First-principles data

Task: estimate the SevenNet-l3i5 (machine-learned potential) result for cobalt iron nickel sulfide (Co2FeNiS6) (R3, no. 146) (uniaxial strain ∥ [0001]: +1.5%, transverse dimensions constant).
Answer: strain energy 1.180 meV per atom and σ (uniaxial, tension positive) 1.796 GPa

Q: What does HSE06 hybrid DFT give for ordered Mg0.5Cd0.5S (P3m1, no. 156)?
A: The calculated band-gap energy is 3.04 eV.